First-principles data

Q: What does r2SCAN+rVV10 give for the Cr2Hf2VReO16(001) surface (P-1) (remark: the crystal distorts in a learned potential)?
A: The semilocal ionisation potential IP = E_vac − EV is 8.59 eV and the EA (semi-local DFT) is 6.41 eV.

Task: estimate the r2SCAN+rVV10 result for the TlGa3(BO3)4(01-12) surface (R-3c) (remark: from the mean of two faces 0.3 eV apart).
Answer: semilocal ionisation potential IP = E_vac − EV 8.01 eV and EA (semi-local DFT) 4.66 eV